When a random alloy of V0.25Ti0.75O2 in C2/m is calculated with hybrid DFT (HSE06), the theoretical band-gap energy is 2.49 eV.

When a random alloy of SrSi0.375Ge0.625O3 in C2/c is calculated with hybrid DFT (HSE06), the theoretical band-gap energy is 5.51 eV.

We ran hybrid DFT (HSE06) on a random alloy of NiW0.875Mo0.125O4 in P2/c and found that its theoretical band-gap energy is 3.72 eV.

We ran r2SCAN+rVV10 on Br1 Ge1 La1 Mg1 in R-3m and found that its theoretical band-gap energy is 1.09 eV.

We ran hybrid DFT (HSE06) on a random alloy of SrMo0.75Fe0.25O3 in P4/mmm and found that its theoretical band-gap energy is 0.72 eV.

When a random alloy of Sr3VTiO7 in I4/mmm is calculated with hybrid DFT (HSE06), the theoretical band-gap energy is 2.36 eV.

When a random alloy of Al0.75Ti0.25N in P63mc is calculated with hybrid DFT (HSE06), the theoretical band-gap energy is 1.01 eV.

We ran hybrid DFT (HSE06) on a random alloy of In0.75Y0.25N in P63mc and found that its theoretical band-gap energy is 1.50 eV.

When Bi1 Ga2 S4 in P4/nnc is calculated with DFT (r2SCAN), the theoretical band-gap energy is 2.89 eV.

When Hf1 O4 Ti1 in P-1 is calculated with DFT (r2SCAN), the theoretical band-gap energy is 3.64 eV. In experiments on Hf1 O4 Ti1 (orthorhombic, Pbcn), the optical gap is 3.42 eV (nanostructure, nanocrystalline sputtered film, allowed indirect transition, optical transmission).

When Rh4 Si5 in P21/m is calculated with DFT (r2SCAN), the theoretical band-gap energy is 0.00 eV.

When a random alloy of Pb0.938Fe0.062S in Fm-3m is calculated with hybrid DFT (HSE06), the theoretical band-gap energy is 0.84 eV.